Computed values

surface-hydroxylated m-ZrO₂(001) (7.5 OH_br/nm²), surface Zr atom (bonded to 6 O, and to O of the adsorbate; 1.1 Å below the adsorbate-free surface's top heavy atom) beside the adsorbed product of the step O-Hf(NMe2)3* + H2O → O-Hf(NMe2)2(OH)* + HNMe2 (earlier: Hf(NMe2)4 binds at O-H and loses NMe2 as HNMe2), θ = 0.93 nm⁻² by HSE06 ΔSCF on r2SCAN+rVV10 geometries (remark: its lab check passed, but had no case like this; its calibration, in a metal, may not carry over; the product may have lower forms; less sure for a transition metal in a compound) -> Zr 3d5/2 core ionization energy (relative to the vacuum level of the surface with no adsorbate, calibrated using one experimental peak) 186.63 eV